With r2SCAN, we obtain for calcite-type zinc carbonate (under biaxial strain of +0.8% in the (0001) plane) a wavenumber of the lowest-lying optical phonon at the Brillouin zone centre (negative if imaginary) of 150.6 cm^-1, a one-third of the trace of the high-frequency dielectric tensor of 3.240, a zero-frequency electronic refractive index (directional average) of 1.800 and a double refraction (ne − no) of -0.232. Experiment gives unstrained ZnCO3 (R-3c) a refractive index of 1.7. Experiment gives unstrained ZnCO3 (smithsonite, R-3c) a size of the birefringence of 0.23 (at 589 nm). Calculations on Zn8S3Se3Te2 (P3m1) with Stillinger-Weber (force field) yield a wavenumber of the lowest-lying optical phonon at the Brillouin zone centre (negative if imaginary) of 29.11 cm^-1. Calculations on AuZn3 (Pm-3m) with PBEsol yield a wavenumber of the lowest-lying optical phonon at the Brillouin zone centre (negative if imaginary) of 81.34 cm^-1. With PBEsol, we obtain for KSrZrNbO6 (F-43m) a wavenumber of the lowest-lying optical phonon at the Brillouin zone centre (negative if imaginary) of -117.4 cm^-1. With Stillinger-Weber (force field), we obtain for Cd4Hg3SeTe6 (R3m) a wavenumber of the lowest-lying optical phonon at the Brillouin zone centre (negative if imaginary) of 19.09 cm^-1. With PBEsol, we obtain for Zr3Sn (Fm-3m) (lattice parameters set to Ti3Sn values) a wavenumber of the lowest-lying optical phonon at the Brillouin zone centre (negative if imaginary) of 173.0 cm^-1. Calculations on ordered Zr0.5Ti0.5O2 (I-4m2) with PBEsol yield a wavenumber of the lowest-lying optical phonon at the Brillouin zone centre (negative if imaginary) of -135.0 cm^-1. With Tersoff (force field), we obtain for ordered Ge0.875Si0.125 (Pmm2) (under biaxial strain of +1.5% in the (100) plane) a wavenumber of the lowest-lying optical phonon at the Brillouin zone centre (negative if imaginary) of 109.6 cm^-1. Calculations on fluorite-type scandium dihydride with LDA yield a wavenumber of the lowest-lying optical phonon at the Brillouin zone centre (negative if imaginary) of 1059 cm^-1. Calculations on a 2D form of MoSeTe (uniaxially strained in-plane by -0.75%, normal to a shortest lattice vector) with PET-OMat-S (machine-learned potential) yield a wavenumber of the lowest-lying optical phonon at the Brillouin zone centre (negative if imaginary) of 132.9 cm^-1. Calculations on Ga2AlPAs2 (I-4m2) (under biaxial strain of +3% in the (001) plane) with PBE yield a wavenumber of the lowest-lying optical phonon at the Brillouin zone centre (negative if imaginary) of 83.06 cm^-1. With PBEsol, we obtain for YScAlN3 (P3m1) (+1.5% biaxial strain in the (0001) plane, other dimensions held) a wavenumber of the lowest-lying optical phonon at the Brillouin zone centre (negative if imaginary) of 140.2 cm^-1. Calculations on CsRbCl2 (P4/mmm) (+2% biaxial strain in the (001) plane, other dimensions held) with PBE yield a wavenumber of the lowest-lying optical phonon at the Brillouin zone centre (negative if imaginary) of 26.32 cm^-1 and a one-third of the trace of the high-frequency dielectric tensor of 2.614. With PBEsol, we obtain for ordered Si0.5Ge0.5 (Pmma) (uniaxial [001] strain of -2.4%) a wavenumber of the lowest-lying optical phonon at the Brillouin zone centre (negative if imaginary) of 90.29 cm^-1. With PBE, we obtain for YGaAl2N4 (P3m1) (on the lattice of ScGaAl2N4) a wavenumber of the lowest-lying optical phonon at the Brillouin zone centre (negative if imaginary) of 60.16 cm^-1. Calculations on Sr2TlAsI2 (P-6m2) (under biaxial strain of +1.5% in the (0001) plane) with PET-MAD-S 1.6 (machine-learned potential) yield a wavenumber of the lowest-lying optical phonon at the Brillouin zone centre (negative if imaginary) of 32.96 cm^-1.